{"compound": "H₂O* decomposition to OH* and H* on the (110) face of molybdenum carrying 2.3 acetylacetonate groups per square nanometer", "system": "1.75 nm² cell, acac: acetylacetonate", "method": "rev-vdW-DF2", "remark": "this method missed its lab check on clean surfaces' barriers; the layer has a lower arrangement that the search missed; the barrier may be too high, as the path starts above the reactants' lowest state; any barrier to entering the layer is left out", "E_TS − E(gas-phase reactant) [eV]": -0.13}
{"compound": "the reaction Ru(C6H6)(tmm)* → Ru(tmm)* + C6H6* on Ru(0001) precovered with 10.1 H per nm²", "system": "1.59 nm² cell, tmm: trimethylenemethane", "method": "r2SCAN+rVV10//rev-vdW-DF2", "remark": "the same calculation in rev-vdW-DF2 missed its lab check on clean surfaces' barriers; the search may have missed a lower arrangement of the layer; any barrier to entering the layer is left out; DFT didn't follow the whole path", "E_TS − E(gas-phase reactant) [eV]": -0.80}
{"compound": "the reaction Ir(MeCp)(chd)* → Ir(chd)* + (MeCp)* on Ir(100)", "system": "chd: 1,3-cyclohexadiene", "method": "r2SCAN+rVV10//rev-vdW-DF2", "remark": "the same calculation in rev-vdW-DF2 missed its lab check", "E_TS − E(gas-phase reactant) [eV]": -4.57}